Simulation summary

YSc<sub>2</sub>GaN<sub>4</sub> (yttrium scandium gallium nitride) (space group #8) by r²SCAN → volume 11.9 Å³ per atom
C<sub>4</sub>H<sub>5</sub>N<sub>3</sub>O<sub>5</sub> (space group #2) by HSE06+D3(BJ) → calculated band gap 3.84 eV
In<sub>3</sub>B<sub>3</sub>N<sub>4</sub>P<sub>2</sub> (space group #156) by r2SCAN+rVV10 → density of states within about 0.4 eV of the Fermi level 0.118 states/eV per atom
Nb<sub>2</sub>WGe<sub>2</sub> (niobium tungsten germanide) (space group #127) by r2SCAN+SOC → volume 16.2 Å³ per atom
BeHg<sub>2</sub>Te<sub>3</sub> (beryllium mercury telluride) (space group #36) by PBEsol → longitudinal speed of sound in a polycrystal 3.149 km/s, transverse speed of sound in a polycrystal 1.635 km/s, elastic Debye temperature 176.2 K
La<sub>2</sub>Ni<sub>3</sub>ZnSb<sub>4</sub> (lanthanum nickel zinc antimonide) (space group #115) by PBEsol → energy of formation -0.65 eV per atom
Mg2Sc2MnS6 (space group C2/m) by r²SCAN (remark: doubtful) → hole mass (harmonic mean over directions) 1.491 m_e
PtN<sub>2</sub>O<sub>2</sub> (space group #166), +2.4% uniaxial strain along [1-100] by r2SCAN+D3(BJ) → calculated band gap 1.66 eV
Zr<sub>2</sub>PtS<sub>2</sub>Se<sub>4</sub> (space group #156) by HSE03 → calculated band gap 0.50 eV
Cs<sub>2</sub>AuH<sub>5</sub> (cesium gold hydride) (space group #107), -2% biaxial strain in the (001) plane by SevenNet-l3i5 (machine-learned potential) → energy relative to the unstrained cell 1.054 meV/atom, mean in-plane stress, positive in tension -0.381 GPa
lead pyrotantalate (Pb<sub>2</sub>Ta<sub>2</sub>O<sub>7</sub>) (space group #12) by MACE-MPA-0 (machine-learned potential) (remark: doubtful: it relaxed to a cell whose proportions differ from the given one's by over 8%) → volume 19.0 Å³ per atom
C8H4Cr2O8P2 (space group Cmce) by mBEEF → mean electron mass 9.02 electron masses
Mg<sub>2</sub>Hg<sub>2</sub>SSe<sub>3</sub> (space group #160) by PET-OMat-S (machine-learned potential) → elastic constant C44 13.90 GPa, Poisson's ratio (Hill average) 0.344, longitudinal speed of sound in a polycrystal 3.490 km/s, transverse speed of sound in a polycrystal 1.704 km/s, elastic Debye temperature 187.9 K
TiGaBr6 (space group R-3) by HSE06 → calculated band gap 0.00 eV
L12 Pt3Ag (space group Pm-3m), +2.25% uniaxial strain along [111], other dimensions held by M11-L (remark: doubtful: the k-mesh, or the interpolation on it, may be too coarse) → density of states within about 0.2 eV of the Fermi level 0.817 states/eV per atom
zirconium triselenide (ZrSe<sub>3</sub>) (space group #11), +2.25% shear strain between [010] and [100] by rev-vdW-DF2 → energy relative to the unstrained cell 0.897 meV/atom, shear stress 0.526 GPa
PbNb<sub>2</sub>S<sub>6</sub> (lead niobium sulfide) (space group #162), on the lattice of PbRu2S6 by LDA → density of states within about 0.2 eV of the Fermi level 0.554 states/eV per atom
ZrWCoSi2 (space group I-4m2), +1.5% biaxial strain in the (001) plane by PBEsol+DMFT → calculated band gap 0.00 eV
Bi<sub>2</sub>Te<sub>3</sub>O<sub>10</sub> (space group #15) by SCAN (remark: doubtful: it includes the strain energy of another functional's geometry) → energy of formation -1.14 eV per atom
LaCoIr intermetallic (space group #74), at 5 GPa by MACE-MPA-0 (machine-learned potential) → lowest optical phonon at the zone centre (negative if imaginary) 69.96 cm⁻¹
Sr<sub>2</sub>AuO<sub>2</sub>I (space group #166), on the lattice of Ba2AuO2I by r²SCAN → bulk modulus 23 GPa
RbKCu<sub>4</sub>Cl<sub>4</sub>I<sub>2</sub> (space group #6), +4.5% biaxial strain in the (100) plane by HSE06 → longest distance from Cu to its first shell of neighbours 2.887 Å, strain normal to the (100) plane -5.689 %
K<sub>3</sub>Au<sub>2</sub>Br<sub>5</sub> (potassium gold bromide) (space group #139) by r²SCAN → volume 30.2 Å³ per atom
TlNiGaF<sub>6</sub> (thallium nickel gallium fluoride) (space group #149) by PBEsol+SOC → largest spin moment on one atom 1.663 μB, largest orbital moment on one atom, in size 0.166 μB
selenium dioxide (SeO<sub>2</sub>) (space group #19), +2.4% shear strain between [100] and [001] by SCAN → mean electron mass 1.29 electron masses
SiSb<sub>4</sub>Se<sub>7</sub> (space group #164) by BEEF-vdW (remark: without LO-TO splitting) → top optical phonon 241 cm⁻¹
Cu<sub>2</sub>HgGeS<sub>3</sub>Se (space group #8) by PBE0-1/3 → volume 20.7 Å³ per atom
Sr<sub>2</sub>TeI<sub>2</sub> (space group #164) by MVS → mean electron mass 0.51 electron masses
Co<sub>4</sub>NiCu<sub>5</sub> intermetallic (space group #8) by PBEsol → density of states within about 0.2 eV of the Fermi level 1.014 states/eV per atom, spin polarisation near the Fermi level -63.15 %, largest spin moment on one atom 1.577 μB
MnIn<sub>2</sub> intermetallic (space group #123) by optPBE-vdW → energy of formation 0.15 eV per atom
BeAg2SiTe4 (space group I-42m) by r²SCAN → hole mass (harmonic mean over directions) 0.210 m_e
In<sub>4</sub>Al<sub>2</sub>P<sub>3</sub>Sb<sub>2</sub>As (space group #146), -2.25% biaxial strain in the (10-10) plane, other dimensions held by PBEsol0 → calculated smallest direct gap 1.188 eV